Computed values

We ran PBE on Ta10NbV in C2/m (remark: doubtful: it includes the strain energy of another functional's geometry) and found that its alloy formation enthalpy from the P2/m parent compounds Ta5Nb and Ta5V is 1.837 meV per atom.